Computed values

According to r²SCAN, the (0001) surface of BiRu2O6 [P-31m] (ending in Bi over 3 O, from the bulk band edges) has an ionization energy of 2.83 eV.

At the HSE06 level, Cd₂Si₂As₃P(110) [C2] (a half layer of As termination above Cd, from the bulk band edges) shows an ionization energy of 4.85 eV.

According to r²SCAN+rVV10, the (110) surface of Rb3BAs2 [C2/c] (ending in RbAs over Rb, from the bulk band edges) has an ionization energy of 3.02 eV.

At the r²SCAN+U level, the (121) surface of TmFeO3 [Pnma] (ending in O over 2 O, O and O, from the bulk band edges) (remark: 4f levels left out) shows an ionization energy of 6.68 eV.

According to r²SCAN, the (01-12) surface of KNaSO4 [P-3m1] (ending in 2 O over O, from the bulk band edges) has an ionization energy of 5.57 eV.

According to HSE06, Cu₃In₂GaSe₆(001) [C2] (CuSe termination above Ga, from the bulk band edges) has an ionization energy of 5.62 eV.

According to HSE06, the (10-1) surface of GdP5 [P21/m] (ending in P over GdP2, from the bulk band edges) has an ionization energy of 5.13 eV.

According to r²SCAN, Ba₆SrZr(BO₃)₆(112̄0) [R3̄] (a half layer of Ba₂O₂ termination above Ba, from the bulk band edges) has an ionization energy of 3.89 eV.

According to HSE06, the (110) surface of InTeS [P21/c] (ending in Te over 2 S, from the bulk band edges) has an ionization energy of 5.26 eV.

According to HSE06, InGaAsP(112̄0) [R3m] (InGaAsP termination above InGaAsP, from the bulk band edges) has an ionization energy of 5.03 eV.

At the HSE06 level, PX-phase PbTiO₃(100) (Pb (out of PbO) termination above O, O, O (out of PbO) and PbTi, from the bulk band edges) shows an ionization energy of 5.60 eV. In the lab, PbTiO3 (P4mm) shows an ionisation energy of 6.9 eV (valence band maximum relative to vacuum).

At the HSE06 level, La₅O₂NS₄(001) [C2/m] (a half layer of S termination above S and La, from the bulk band edges) shows an ionization energy of 5.95 eV.

At the HSE06 level, Ca₂V₂O₇(010) [C2/m] (Ca termination above 2 O, from the bulk band edges) shows an ionization energy of 6.73 eV.

According to HSE06, BaSr₃Ti₄O₁₂(001) [P4/mmm] (TiO₂ termination above SrO, TiO₂, SrO, TiO₂ and SrO, from the bulk band edges) has an ionization energy of 7.15 eV.

According to r²SCAN+U, double perovskite Ba₂NiMoO₆(100) (a half layer of Ba termination above O, from the bulk band edges) has an ionization energy of 3.89 eV.

According to r²SCAN, Ba₃Al₄O₉(010) [P1̄] (O termination above 2 Al, from the bulk band edges) has an ionization energy of 5.77 eV.

At the r²SCAN+rVV10 level, Ba₄Cr₂US₉(101̄0) [P321] (S termination above a half layer of S and Ba, from the bulk band edges) shows an ionization energy of 5.28 eV.

At the r²SCAN level, the (11-20) surface of BaB2O4 [R3c] (ending in O over O and 2 Ba, from the bulk band edges) shows an ionization energy of 5.75 eV.

According to HSE06, Sr₃Sn₂O₇(100) [Cmcm] (O termination above Sr, from the bulk band edges) has an ionization energy of 5.39 eV.

At the r²SCAN level, Zr₃Pd₄Bi₂Sb₂(101) [I4̄2m] (a half layer of Bi termination above Pd, from the bulk band edges) shows an ionization energy of 4.34 eV.

At the HSE06 level, Ba₃Al₂P₄(001) [Pnma] (P termination above 2 Al, from the bulk band edges) shows an ionization energy of 5.24 eV.

At the r²SCAN level, LaPdSbO₆(101̄2) [P3̄1c] (2 O termination above 2 O and PdSb, from the bulk band edges) shows an ionization energy of 6.98 eV.

At the HSE06 level, scheelite LuVO₄(001) (2 O termination above LuV, from the bulk band edges) shows an ionization energy of 8.48 eV.

At the HSE06 level, Y₃SbO₇(011) [Cmcm] (O termination above 2 O, from the bulk band edges) shows an ionization energy of 7.14 eV.

At the HSE06 level, CdZnSe₂(001) [P4̄m2] (a half layer of Zn termination above Se, from the bulk band edges) shows an ionization energy of 5.97 eV.

At the HSE06 level, MoO₃(101̄) [Pc] (a half layer of O termination above 2 O and Mo₂O, from the bulk band edges) shows an ionization energy of 9.93 eV. When MoO3 (Pnma) is measured, the ionisation energy is 9.5 eV.

According to r²SCAN+rVV10, anti-K2NiF4-type Sr₄P₂O(101) (a half layer of SrO termination above Sr, from the bulk band edges) has an ionization energy of 2.54 eV.

According to r²SCAN+rVV10, β-CuI(101̄0) [P6₃mc] (CuI termination above CuI, from the bulk band edges) has an ionization energy of 4.82 eV. In the lab, CuI (F-43m) shows an ionisation energy of 6 eV (photoemission threshold).

According to r²SCAN+rVV10, CsSmZnTe₃(010) [Cmcm] (Cs termination above 2 Te, from the bulk band edges) (remark: 4f levels left out) has an ionization energy of 2.95 eV.

At the r²SCAN level, CaAl₂Se₂S₂(011) [Cccm] (SeS termination above Al, from the bulk band edges) shows an ionization energy of 6.77 eV.

At the HSE06 level, the (112̄0) face of black dioptase (CuSiO₃) [R3̄] (2 O termination above Si, from the bulk band edges) shows an ionization energy of 9.52 eV.

At the HSE06 level, the (010) surface of K(H2SO4)(HSO4) [P21/c] (ending in O over half a plane of S2O4, H, H, O and HO, from the bulk band edges) shows an ionization energy of 9.64 eV.